[harmonic transition-state theory on RPBE//rev-vdW-DF2] Al(N(CH3)2)(C2H5)(ad) → Al(C2H5)(ad) + N(CH3)2(ad) on γ-TiAl(110) (Al termination): log10 of the rate constant of the forward reaction in s⁻¹ at 200 °C = 7.1, log10 of the rate constant of the forward reaction in s⁻¹ at 300 °C = 8.2, log10 of the rate constant of the forward reaction in s⁻¹ at 400 °C = 9.0, base-10 logarithm of the per-site reverse rate constant in s⁻¹ at 300 °C and unit coverages = 8.9
[r2SCAN+rVV10] bare TiN(100), MoO2Cl2 adsorbed on a full inhibitor layer of bis(dimethylamino)dimethylsilane (bound by SiMe2(NMe2)2 → SiC4H12N* + C2H6N*; 1.1 per nm²), 1.78 nm² cell (remark: not checked against measurements): adsorption energy for molecular (undissociated) adsorption, negative if favourable = -4.08 eV
[HSE06] zinc-blende AlAs, silicon in an interstitial position (Si_i) (remark: a lower state may be missing; this method missed its lab check): (+2/0) thermodynamic transition level above the valence band edge = 1.27 eV, (+2/0) thermodynamic transition level below the conduction band edge = 0.82 eV
[B2GP-PLYP-D3(BJ)//ωB97X-D3(BJ)] gas-phase dissociative ionization e⁻ + SiCl3(OSiMe3) → SiCl2(OSiMe3) + Cl⁺ + 2 e⁻ (remark: not checked against measurements): 0 K thermochemical threshold energy = 17.64 eV
[PBE0-D3(BJ) on r2SCAN+rVV10 geometries] non-crystalline SiCN hydrogenated to 39 at.% H (cell formula Si36N22C28H54), reaction Si-N + H2O → Si-OH + H-N of one molecule with one Si-N bond, lowest-lying among such bonds considered (remark: the same calculation in r2SCAN+rVV10 missed its lab check on reaction energies; the glass is a bond-switching model): reaction energy relative to the gas-phase molecule and the pristine glass (negative = exothermic) = -1.64 eV
[detailed balance with unit sticking on optB88-vdW//rev-vdW-DF2] adsorbed HCl on Mo(110) (remark: the same calculation in rev-vdW-DF2 missed its lab check on binding energies; some starts fell apart, so it may be short-lived): lg(k_des/s⁻¹) at T = 200 °C = 10.4, lg(k_des/s⁻¹) at T = 300 °C = 11.0, lg(k_des/s⁻¹) at T = 400 °C = 11.3
[optB88-vdW//rev-vdW-DF2] AlCl3 adsorbed on Al-terminated Al3Ta(110) (remark: the same calculation in rev-vdW-DF2 missed its lab check): ΔE_ads (negative for stable adsorption) = -2.30 eV, E_f [reference phases: Al(s), HCl(g), H2(g)] = -5.59 eV
[PBEsol on r2SCAN geometries] Sn_Cu in a-Cu50Ta50, sample mean, one value per site (remark: not checked against measurements; a learned potential made the glass; only 1 site gave a value; sites were chosen for an easy hop of the host's atom): binding energy of the solute–V_Cu pair at neighbouring sites (positive = bound) = 0.04 eV, hopping barrier to a neighbouring vacant Cu site = 0.97 eV